crystal	space group	method	result
LuNi2Ge2	Fmmm	r²SCAN-L	DOS near EF (about ±0.4 eV) 0.642 states/eV per atom
SnBi₁₂O₂₀	I23	PBEsol	volume per atom 16 Å³/atom